Relaxed structures from a DFT study of an Al vacancy near the interface of SiO2 on the polar faces of Al0.25Ga0.75N

They can include metastable forms and reference structures, such as a clean host or a free molecule. Learned potentials proposed many of the starting structures, and made any amorphous part.

A periodic cell (Al19Ga59H6N75O73Si33, charge +3), relaxed in r2SCAN:
265
Lattice="11.4786 0 0 -0.4415 11.4701 0 0.8757 -0.6175 24.9292" pbc="T T T"
N 8.472 7.163 0.497
N 2.283 8.826 0.472
N 4.604 11.05 0.6
N 9.384 4.147 0.705
N 3.272 5.71 0.743
N 0.141 6.437 0.722
N 5.398 7.921 0.704
N 6.216 4.886 0.766
N 1.857 0.408 0.895
N 10.353 1.124 0.946
N 7.204 1.9 0.883
N 1.011 3.389 0.865
N 10.733 9.549 0.864
N 7.767 10.311 0.862
N 4.107 2.694 0.962
Ga 8.007 5.394 1.247
Ga 10.27 7.699 1.224
Ga 4.074 9.29 1.213
Ga 6.774 0.076 1.331
Ga 3.725 0.844 1.291
Ga 11.133 4.692 1.342
Ga 1.899 7.024 1.268
Ga 7.199 8.502 1.299
Al 1.032 10.056 1.275
Ga 8.995 2.383 1.407
Ga 2.761 3.967 1.432
Al 4.996 6.164 1.383
Al 9.47 10.847 1.435
Al 0.571 1.653 1.463
Ga 5.883 3.162 1.502
N 10.259 7.711 3.227
N 1.081 9.977 3.223
N 6.758 0.083 3.301
N 3.705 0.861 3.292
N 0.607 1.648 3.341
N 11.152 4.684 3.307
N 8.014 5.439 3.261
N 4.983 6.209 3.303
N 1.95 7.005 3.287
N 7.142 8.473 3.274
N 4.086 9.218 3.257
N 9.433 10.788 3.323
N 8.956 2.399 3.372
N 5.879 3.199 3.428
N 2.783 3.99 3.381
Ga 1.932 0.331 3.853
Ga 10.31 1.117 3.922
Ga 7.183 1.869 3.946
Ga 9.375 4.207 3.921
Al 6.298 4.964 3.913
Al 3.236 5.735 3.904
Ga 0.143 6.471 3.869
Ga 8.504 7.208 3.876
Al 5.407 7.975 3.855
Al 2.357 8.751 3.875
Ga 10.761 9.489 3.851
Ga 7.646 10.272 3.882
Ga 4.553 11.03 3.885
Ga 4.093 2.653 3.953
Ga 1.011 3.436 3.959
N 1.92 0.346 5.824
N 6.3 4.958 5.835
N 3.202 5.738 5.833
N 5.401 8.004 5.814
N 10.751 9.495 5.833
N 10.311 1.103 5.883
N 7.16 1.837 5.896
N 4.081 2.658 5.926
N 0.975 3.451 5.918
N 9.423 4.216 5.896
N 0.169 6.437 5.881
N 8.527 7.229 5.858
N 2.375 8.728 5.866
N 7.611 10.306 5.866
N 4.577 11.023 5.872
Al 6.747 0.086 6.444
Ga 8.949 2.389 6.401
Al 1.899 6.946 6.409
Ga 7.196 8.502 6.418
Al 4.135 9.282 6.364
Ga 1.016 10.06 6.403
Ga 9.414 10.772 6.429
Ga 3.674 0.842 6.48
Ga 0.613 1.628 6.465
Ga 5.873 3.169 6.492
Ga 2.751 3.958 6.504
Al 11.159 4.695 6.479
Ga 8.051 5.456 6.5
Ga 4.968 6.197 6.471
Ga 10.301 7.721 6.468
N 6.755 0.084 8.343
N 8.937 2.369 8.325
N 4.16 9.252 8.323
N 3.636 0.883 8.447
N 0.659 1.58 8.439
N 11.152 4.679 8.402
N 1.921 6.957 8.381
N 7.148 8.46 8.431
N 1.067 10.099 8.446
N 9.436 10.748 8.409
N 5.841 3.209 8.482
N 2.768 3.953 8.488
N 7.985 5.446 8.489
N 10.288 7.741 8.454
N 4.999 6.206 8.557
Ga 2.366 8.766 8.584
Al 5.415 7.983 8.792
Ga 10.301 1.133 8.863
Ga 9.35 4.133 8.948
Ga 7.622 10.268 8.938
Ga 7.192 1.87 9.004
Al 4.08 2.668 8.958
Ga 0.143 6.462 9.037
Ga 4.556 11.078 9.039
Al 1.948 0.363 9.114
Ga 0.987 3.39 9.072
Ga 8.512 7.221 9.077
Ga 10.804 9.508 9.055
Al 6.286 4.925 9.15
Ga 3.206 5.71 9.193
N 10.29 1.155 10.774
N 4.049 2.699 10.805
N 9.283 4 10.861
N 5.071 8.229 10.905
N 7.686 10.251 10.899
N 4.585 11.095 10.936
N 7.262 1.832 10.962
N 0.176 6.448 10.97
N 1.941 0.425 11.082
N 0.866 3.332 11.108
N 8.567 7.188 11.063
N 10.844 9.573 11.056
N 6.319 4.873 11.205
Ga 9.455 10.86 11.18
N 3.126 5.703 11.26
Ga 3.809 0.91 11.513
Ga 10.958 4.647 11.488
Ga 6.747 0.055 11.578
Al 0.46 1.534 11.57
Al 8.982 2.271 11.55
Ga 5.83 2.938 11.564
Ga 2.69 3.697 11.729
Ga 8.215 5.371 11.66
N 4.635 8.888 11.698
Ga 10.427 7.743 11.767
Ga 7.742 8.642 11.876
Ga 4.843 5.682 12.112
Al 1.6 6.316 12.131
Ga 0.762 10.438 12.168
O 9.822 5.358 12.932
O 11.566 0.441 13.046
O 5.112 1.907 13.012
O 9.436 1.954 13.202
O 1.824 9.419 13.22
O 7.048 -0.089 13.322
H 2.765 3.623 13.254
H 10.437 8.031 13.274
O 0.815 5.75 13.546
O 7.528 8.858 13.602
O 5.109 6.019 13.825
Si 10.247 0.856 14.066
Si 10.83 5.496 14.234
Si 7.394 10.359 14.26
O 8.945 10.97 14.354
O 3.339 7.75 14.499
Si 5.336 2.276 14.599
O 6.559 3.389 14.574
Si 2.709 9.251 14.61
O 3.918 10.338 14.678
O 10.712 4.091 14.98
O 3.942 2.886 15.102
Si 4.153 6.466 15.088
O 10.363 6.682 15.199
O 10.883 1.491 15.388
O 3.039 5.314 15.357
O 5.653 1.023 15.538
O 7.954 5.624 15.501
O 6.471 10.213 15.581
O 1.427 3.128 15.761
Si 7.253 4.163 15.847
Si 5.004 10.902 15.779
Si 2.891 3.788 15.91
O 1.848 9.358 15.947
Si 11.318 2.953 15.958
Si 9.053 6.679 16.161
O 5.03 6.749 16.437
O 8.647 8.241 16.374
O 8.309 3.139 16.501
O 10.904 9.643 16.624
O 6.039 4.418 16.884
Si 0.903 9.346 17.255
Si 9.432 9.38 17.253
O 4.436 10.607 17.253
O 8.532 10.714 17.415
O 10.703 3.09 17.45
O 3.203 3.772 17.459
O 9.504 6.115 17.601
Si 5.651 5.803 17.652
Si 9.128 2.969 17.908
O 0.977 7.901 18.008
O 1.356 10.522 18.288
O 7.02 6.293 18.387
O 8.828 1.558 18.598
Si 8.361 0.019 18.729
Si 5.201 -0.418 18.793
O 6.774 -0.091 18.812
Si 3.213 4.609 18.828
O 4.542 5.552 18.787
Si 8.505 5.743 18.831
O 9.762 8.9 18.765
O 8.619 4.125 18.932
O 1.909 5.556 18.956
O 4.416 0.968 19.111
Si 1.4 7.049 19.337
Si 1.578 -0.391 19.814
O 4.357 9.814 19.775
O 3.307 3.44 19.915
O 2.027 1.15 20.028
O 2.646 7.801 20.029
Si 3.501 1.851 20.135
Si 9.813 9.837 20.104
O 8.508 10.785 20.071
O 8.98 6.419 20.2
O 11.06 10.86 20.171
O 11.615 6.877 20.355
Si 3.226 9.138 20.731
O 2.022 10.215 20.856
Si 10.175 7.117 21.045
O 9.905 8.708 21.244
O 4.272 1.859 21.551
O 5.8 -0.251 22.069
O 3.63 8.707 22.257
Si 5.228 1.141 22.608
O 10.065 6.462 22.553
O 5.335 4.19 23.244
O 1.557 7.296 23.25
O 6.131 8.627 23.172
O 11.456 4.277 23.3
O 6.413 1.93 23.397
O 10.177 1.904 23.406
O 8.762 4.105 23.409
O 2.733 4.674 23.37
O 7.37 6.242 23.408
O 1.542 0.873 23.52
Ga 6.008 10.367 23.509
O 8.193 -0.567 23.594
O 4.642 6.61 23.558
O 8.713 8.318 23.588
Si 2.691 8.373 23.556
O 10.332 10.332 23.638
Ga 6.999 3.708 23.728
Ga 1.177 5.562 23.68
Si 8.929 6.73 23.676
O 1.966 9.838 23.729
O 4.137 0.589 23.765
Si 10.191 3.452 23.808
Si 6.122 7.225 23.845
Ga 11.271 0.581 23.878
Si 4.182 5.067 23.858
Si 8.854 9.845 24.01
Si 2.7 -0.075 24.055
H 8.045 1.263 24.785
H 1.918 2.762 24.767
H 11.557 9.029 24.77
H 5.084 2.129 24.876

A periodic cell (Al19Ga59H6N75O73Si33, charge +2, net moment 1 μB), relaxed in r2SCAN:
265
Lattice="11.4786 0 0 -0.4415 11.4701 0 0.8757 -0.6175 24.9292" pbc="T T T"
N 8.47 7.167 0.494
N 2.28 8.831 0.465
N 4.601 11.054 0.597
N 9.381 4.151 0.7
N 3.269 5.712 0.738
N 0.139 6.44 0.718
N 5.395 7.923 0.7
N 6.214 4.888 0.76
N 1.854 0.411 0.888
N 10.351 1.127 0.943
N 7.2 1.903 0.879
N 1.008 3.391 0.864
N 10.732 9.553 0.858
N 7.765 10.316 0.856
N 4.103 2.695 0.959
Ga 10.269 7.703 1.229
Ga 4.071 9.293 1.217
Ga 6.771 0.079 1.337
Ga 3.721 0.846 1.301
Ga 11.131 4.695 1.347
Ga 8.004 5.398 1.251
Ga 1.898 7.028 1.272
Ga 7.197 8.506 1.301
Al 1.031 10.059 1.279
Ga 8.992 2.387 1.409
Ga 2.758 3.97 1.437
Al 4.993 6.166 1.383
Al 9.467 10.849 1.437
Al 0.57 1.655 1.466
Ga 5.879 3.165 1.503
N 10.258 7.713 3.223
N 4.083 9.22 3.245
N 1.08 9.978 3.218
N 6.752 0.085 3.299
N 3.7 0.861 3.293
N 0.604 1.649 3.339
N 11.148 4.687 3.306
N 8.009 5.441 3.257
N 4.978 6.211 3.296
N 1.948 7.008 3.282
N 7.14 8.475 3.266
N 9.431 10.789 3.319
N 8.952 2.402 3.366
N 5.874 3.203 3.424
N 2.779 3.994 3.381
Ga 1.927 0.33 3.866
Ga 10.306 1.119 3.926
Ga 7.178 1.873 3.949
Ga 9.37 4.209 3.926
Al 6.292 4.968 3.921
Al 3.234 5.74 3.914
Ga 0.142 6.475 3.879
Ga 8.501 7.211 3.88
Al 5.403 7.977 3.858
Al 2.357 8.753 3.882
Ga 10.76 9.492 3.858
Ga 7.642 10.273 3.888
Ga 4.548 11.028 3.894
Ga 4.089 2.655 3.96
Ga 1.007 3.437 3.966
N 1.911 0.341 5.83
N 6.291 4.964 5.835
N 3.198 5.744 5.838
N 8.524 7.229 5.849
N 5.397 8.006 5.796
N 10.753 9.496 5.831
N 10.304 1.104 5.877
N 7.153 1.84 5.892
N 4.073 2.658 5.923
N 0.969 3.45 5.918
N 9.418 4.216 5.894
N 0.169 6.44 5.882
N 2.377 8.728 5.854
N 7.606 10.308 5.858
N 4.569 11.018 5.87
Al 6.738 0.087 6.445
Ga 8.943 2.388 6.41
Al 1.899 6.957 6.428
Ga 7.186 8.499 6.427
Al 4.136 9.272 6.39
Ga 1.022 10.048 6.425
Ga 9.41 10.771 6.432
Ga 3.667 0.841 6.489
Ga 0.602 1.626 6.476
Ga 5.865 3.174 6.498
Ga 2.745 3.963 6.51
Al 11.155 4.698 6.485
Ga 8.044 5.459 6.504
Ga 4.965 6.214 6.496
Ga 10.296 7.724 6.475
N 6.74 0.09 8.331
N 8.93 2.365 8.328
N 4.173 9.24 8.331
N 3.621 0.886 8.444
N 0.641 1.578 8.442
N 11.144 4.682 8.4
N 1.916 6.965 8.392
N 10.285 7.745 8.448
N 7.154 8.458 8.402
N 9.431 10.746 8.396
N 5.827 3.211 8.478
N 2.756 3.954 8.486
N 7.978 5.444 8.483
N 1.07 10.086 8.459
N 4.993 6.212 8.555
Ga 2.39 8.767 8.661
Ga 10.284 1.119 8.884
Al 5.436 7.989 8.908
Ga 7.61 10.271 8.928
Ga 7.179 1.868 9.01
Al 4.066 2.668 8.963
Ga 9.34 4.132 8.951
Ga 0.134 6.469 9.048
Al 1.934 0.36 9.114
Ga 0.975 3.391 9.078
Al 6.274 4.929 9.149
Ga 8.51 7.225 9.081
Ga 10.794 9.512 9.072
Ga 4.546 11.072 9.055
Ga 3.201 5.712 9.2
N 10.258 1.125 10.792
N 4.026 2.708 10.807
N 9.268 3.999 10.862
N 5.477 8.167 10.933
N 7.642 10.253 10.866
N 4.553 11.097 10.938
N 7.245 1.841 10.958
N 0.141 6.461 10.972
N 1.914 0.425 11.069
N 0.843 3.329 11.103
N 8.547 7.203 11.059
N 10.817 9.577 11.065
N 6.299 4.881 11.195
Ga 9.392 10.821 11.215
N 3.1 5.686 11.262
Ga 3.786 0.905 11.479
Ga 10.942 4.655 11.485
N 4.463 8.495 11.461
Ga 6.709 0.048 11.557
Al 0.435 1.528 11.566
Al 8.962 2.268 11.555
Ga 5.813 2.947 11.559
Ga 8.2 5.388 11.631
Ga 2.668 3.7 11.737
Ga 7.406 8.57 11.75
Ga 10.341 7.76 11.78
Ga 4.831 5.726 12.091
Al 1.578 6.344 12.112
Ga 0.743 10.438 12.162
O 9.82 5.353 12.938
O 5.116 1.94 13.017
O 11.579 0.465 13.06
O 9.441 1.977 13.209
O 1.794 9.442 13.245
O 7.072 -0.047 13.298
H 2.715 3.582 13.261
H 10.476 8.022 13.282
O 0.823 5.768 13.544
O 7.531 8.877 13.504
O 5.087 6.019 13.818
Si 10.248 0.865 14.058
Si 10.838 5.508 14.225
Si 7.403 10.348 14.191
O 8.957 10.967 14.321
O 3.322 7.757 14.523
Si 5.35 2.286 14.597
O 6.57 3.401 14.587
Si 2.706 9.264 14.606
O 3.924 10.342 14.671
O 10.733 4.108 14.988
O 3.961 2.89 15.125
Si 4.141 6.469 15.081
O 10.371 6.685 15.205
O 10.864 1.497 15.397
O 3.03 5.316 15.365
O 5.671 1.025 15.53
O 7.954 5.636 15.516
O 6.492 10.206 15.532
Si 5.032 10.899 15.75
O 1.436 3.108 15.766
Si 2.893 3.787 15.908
Si 7.26 4.171 15.855
Si 11.323 2.955 15.954
O 1.861 9.384 15.959
Si 9.06 6.69 16.159
O 5.03 6.742 16.432
O 8.652 8.252 16.373
O 8.322 3.151 16.508
O 10.906 9.662 16.629
O 6.052 4.416 16.904
Si 9.431 9.395 17.248
O 4.482 10.603 17.237
Si 0.906 9.36 17.252
O 8.526 10.725 17.419
O 10.717 3.1 17.454
O 3.194 3.78 17.463
Si 5.652 5.808 17.649
O 9.506 6.134 17.606
Si 9.142 2.982 17.91
O 0.973 7.914 18.007
O 1.359 10.531 18.294
O 7.018 6.303 18.393
O 8.841 1.572 18.606
Si 8.366 0.035 18.732
Si 5.21 -0.41 18.776
O 6.778 -0.063 18.833
Si 3.214 4.62 18.826
O 4.542 5.562 18.788
Si 8.506 5.755 18.83
O 9.761 8.915 18.764
O 8.631 4.138 18.936
O 1.911 5.569 18.964
O 4.406 0.97 19.087
Si 1.398 7.062 19.334
Si 1.583 -0.379 19.816
O 4.36 9.825 19.765
O 3.314 3.45 19.914
O 2.027 1.165 20.025
O 2.641 7.82 20.026
Si 3.507 1.857 20.121
Si 9.816 9.849 20.103
O 8.515 10.801 20.075
O 8.977 6.432 20.202
O 11.067 10.868 20.179
O 11.614 6.887 20.353
Si 3.232 9.152 20.728
O 2.034 10.236 20.859
Si 10.174 7.127 21.045
O 9.906 8.717 21.243
O 4.288 1.857 21.53
O 5.798 -0.256 22.072
O 3.632 8.71 22.252
Si 5.23 1.141 22.602
O 10.065 6.47 22.551
O 5.332 4.189 23.242
O 1.559 7.301 23.242
O 6.131 8.63 23.17
O 11.453 4.285 23.295
O 6.415 1.931 23.388
O 10.181 1.91 23.399
O 8.759 4.104 23.401
O 2.731 4.679 23.363
O 7.371 6.247 23.404
O 1.539 0.876 23.513
Ga 6.005 10.369 23.518
O 8.191 -0.564 23.586
O 4.643 6.61 23.552
O 8.713 8.325 23.583
Si 2.692 8.378 23.553
O 10.328 10.338 23.63
Ga 6.997 3.71 23.729
Ga 1.176 5.567 23.682
Si 8.929 6.737 23.677
O 1.967 9.845 23.716
O 4.131 0.603 23.754
Si 10.19 3.457 23.805
Si 6.122 7.228 23.845
Ga 11.269 0.586 23.88
Si 4.18 5.069 23.857
Si 8.852 9.851 24.008
Si 2.699 -0.069 24.05
H 8.04 1.264 24.782
H 1.915 2.764 24.767
H 11.556 9.032 24.765
H 5.075 2.127 24.874

A periodic cell (Al19Ga59H6N75O73Si33, charge +1), relaxed in r2SCAN:
265
Lattice="11.4786 0 0 -0.4415 11.4701 0 0.8757 -0.6175 24.9292" pbc="T T T"
N 8.432 7.116 0.488
N 2.244 8.785 0.464
N 4.557 11.001 0.601
N 9.341 4.095 0.696
N 3.233 5.656 0.723
N 0.102 6.389 0.704
N 5.357 7.866 0.694
N 6.177 4.83 0.766
N 1.809 0.352 0.885
N 10.307 1.072 0.948
N 7.159 1.839 0.892
N 0.964 3.327 0.862
N 10.685 9.495 0.857
N 7.714 10.264 0.86
N 4.061 2.628 0.975
Ga 10.226 7.645 1.237
Ga 4.032 9.236 1.228
Ga 3.671 0.778 1.326
Ga 11.093 4.64 1.342
Ga 7.967 5.345 1.256
Ga 1.859 6.972 1.271
Ga 7.153 8.449 1.309
Al 0.983 10 1.286
Ga 6.721 0.019 1.367
Ga 8.948 2.329 1.42
Ga 2.716 3.911 1.429
Al 4.953 6.109 1.385
Al 9.42 10.789 1.445
Al 0.526 1.589 1.479
Ga 5.838 3.102 1.512
N 10.204 7.639 3.225
N 4.032 9.146 3.232
N 1.026 9.902 3.211
N 6.696 0.005 3.321
N 3.647 0.771 3.308
N 0.554 1.562 3.347
N 11.098 4.61 3.296
N 7.959 5.367 3.255
N 4.93 6.139 3.289
N 1.899 6.932 3.264
N 7.086 8.403 3.268
N 9.378 10.713 3.323
N 8.901 2.322 3.371
N 5.827 3.124 3.429
N 2.73 3.916 3.366
Ga 1.871 0.238 3.898
Ga 10.253 1.038 3.945
Ga 9.319 4.13 3.927
Al 6.239 4.893 3.925
Al 3.183 5.662 3.911
Ga 0.095 6.398 3.881
Ga 8.443 7.139 3.891
Al 5.343 7.907 3.873
Al 2.307 8.679 3.886
Ga 10.714 9.418 3.873
Ga 7.593 10.194 3.912
Ga 4.492 10.934 3.932
Ga 7.129 1.792 3.97
Ga 4.035 2.572 3.958
Ga 0.96 3.354 3.959
N 6.233 4.872 5.829
N 3.141 5.65 5.812
N 5.32 7.931 5.793
N 2.321 8.64 5.812
N 10.702 9.407 5.836
N 1.848 0.226 5.854
N 10.241 1.006 5.892
N 7.1 1.742 5.912
N 4.013 2.554 5.908
N 0.915 3.344 5.898
N 9.357 4.117 5.887
N 0.11 6.347 5.87
N 8.444 7.143 5.857
N 7.554 10.216 5.876
N 4.509 10.904 5.907
Ga 8.892 2.293 6.441
Al 1.86 6.891 6.429
Al 6.681 -0.017 6.47
Ga 3.607 0.739 6.497
Ga 0.543 1.524 6.489
Ga 5.796 3.08 6.488
Ga 2.69 3.87 6.498
Al 11.102 4.589 6.46
Ga 7.985 5.359 6.499
Ga 4.901 6.141 6.5
Ga 10.23 7.634 6.455
Ga 7.089 8.414 6.459
Al 4.036 9.151 6.48
Ga 0.989 9.908 6.492
Ga 9.36 10.669 6.463
N 1.871 6.857 8.316
N 6.685 -0.015 8.363
N 0.566 1.466 8.448
N 8.882 2.266 8.368
N 11.085 4.535 8.358
N 10.201 7.626 8.424
N 7.051 8.379 8.425
N 4.059 9.105 8.411
N 9.373 10.631 8.435
N 3.559 0.765 8.455
N 5.749 3.096 8.455
N 2.7 3.819 8.454
N 7.921 5.325 8.485
N 4.929 6.114 8.484
N 0.992 9.937 8.475
Ga 10.226 0.999 8.947
Ga 0.109 6.336 8.905
Ga 7.107 1.784 9.004
Al 3.997 2.552 8.972
Ga 9.31 4.037 8.972
Ga 8.409 7.139 9.016
Ga 7.558 10.17 8.977
Ga 4.475 10.915 9.033
Al 1.848 0.217 9.071
Ga 0.934 3.274 9.089
Al 6.171 4.83 9.091
Ga 3.142 5.601 9.139
Al 5.335 7.868 9.107
Ga 2.298 8.593 9.111
Ga 10.728 9.371 9.091
N 3.946 2.59 10.831
N 11.593 6.296 10.793
N 10.206 0.995 10.863
N 7.186 1.813 10.94
N 9.261 3.97 10.943
N 7.615 10.175 10.943
N 4.539 11.097 10.934
N 1.837 0.223 11.012
N 8.414 7.122 11.029
N 5.477 7.744 10.985
N 2.022 8.403 10.999
N 0.826 3.211 11.099
N 6.18 4.792 11.077
N 3.096 5.588 11.132
N 10.73 9.318 11.209
Ga 9.404 10.679 11.35
Ga 3.631 0.802 11.409
Ga 7.986 5.294 11.394
Ga 6.7 0.031 11.541
Ga 10.99 4.591 11.463
Ga 10.246 7.429 11.531
Al 0.438 1.389 11.609
Al 8.912 2.209 11.572
Ga 5.723 2.941 11.558
Ga 7.099 8.457 11.595
Ga 2.646 3.76 11.751
Ga 4.853 6.135 11.827
Al 1.705 6.712 11.754
Ga 1.165 9.899 11.826
O 10.079 5.849 12.85
O 5.221 2.041 13.091
O 11.54 0.743 13.183
O 7.043 -0.063 13.287
O 9.238 2.07 13.263
H 2.648 3.577 13.271
O 1.056 6.345 13.377
O 1.806 9.847 13.522
O 7.53 8.924 13.551
O 5.097 6.156 13.654
Si 10.23 1.085 14.072
Si 11.163 5.89 14.105
H 7.318 8.241 14.207
Si 7.454 10.524 14.263
O 8.982 11.104 14.347
O 3.478 7.977 14.519
Si 5.487 2.453 14.625
O 6.689 3.593 14.556
Si 2.81 9.451 14.707
O 11.05 4.419 14.774
O 4.027 10.542 14.781
Si 4.224 6.606 14.95
O 4.124 3.053 15.215
O 10.569 6.951 15.172
O 3.104 5.47 15.318
O 10.76 1.811 15.411
O 8.122 5.839 15.459
O 5.871 1.199 15.578
O 6.583 10.315 15.597
O 1.553 3.204 15.705
Si 5.582 -0.381 15.823
Si 11.429 3.227 15.838
Si 7.402 4.364 15.793
Si 2.982 3.947 15.88
Si 9.256 6.861 16.12
O 2.08 9.439 16.139
O 5.17 6.852 16.298
O 8.799 8.423 16.335
O 8.476 3.344 16.418
O 11.06 9.807 16.676
O 6.222 4.574 16.88
O 10.844 3.459 17.349
Si 1.037 9.457 17.34
Si 9.57 9.555 17.256
O 4.642 10.776 17.32
O 8.648 10.875 17.413
O 3.177 3.982 17.457
Si 5.763 5.975 17.561
O 9.645 6.312 17.58
Si 9.291 3.19 17.82
O 1.008 8.002 18.083
O 7.123 6.501 18.311
O 1.478 10.615 18.4
O 9.035 1.755 18.505
Si 8.531 0.23 18.721
O 4.648 5.734 18.701
Si 3.332 4.779 18.829
Si 8.594 5.926 18.768
O 9.859 9.073 18.781
Si 5.376 -0.277 18.862
O 6.944 0.121 18.897
O 8.714 4.308 18.856
O 2.043 5.713 19.114
O 4.546 1.082 19.177
Si 1.468 7.195 19.422
O 4.524 9.921 19.812
Si 1.722 -0.236 19.893
O 3.525 3.588 19.893
O 2.111 1.337 20
O 9.148 -0.447 20.067
Si 3.607 1.993 20.147
O 2.674 8.04 20.072
Si 9.934 9.977 20.142
O 9.035 6.57 20.162
O 11.235 10.921 20.312
O 11.671 7 20.424
Si 3.362 9.312 20.794
O 2.261 10.494 20.949
Si 10.206 7.225 21.068
O 9.924 8.817 21.261
O 4.292 1.935 21.602
O 5.77 -0.256 22.093
O 3.675 8.771 22.311
O 10.053 6.493 22.537
Si 5.197 1.132 22.643
O 5.322 4.173 23.227
O 1.596 7.247 23.201
O 6.127 8.594 23.175
O 11.411 4.265 23.291
O 2.709 4.627 23.345
O 6.384 1.898 23.448
O 10.157 1.878 23.381
O 8.732 4.075 23.391
O 7.346 6.213 23.392
O 1.495 0.829 23.512
O 4.61 6.579 23.54
Ga 5.958 10.331 23.536
O 8.684 8.291 23.58
Si 2.687 8.351 23.56
O 10.282 10.304 23.646
O 7.707 10.869 23.582
Ga 6.972 3.68 23.749
Ga 1.16 5.528 23.673
Si 8.903 6.705 23.669
O 1.904 9.793 23.714
O 4.081 0.558 23.756
Si 10.158 3.421 23.803
Si 4.154 5.03 23.845
Si 6.093 7.187 23.842
Ga 11.226 0.548 23.893
Si 2.651 -0.122 24.049
Si 8.805 9.815 24.017
H 7.992 1.194 24.795
H 1.869 2.686 24.765
H 11.509 8.977 24.765
H 5.046 2.052 24.892
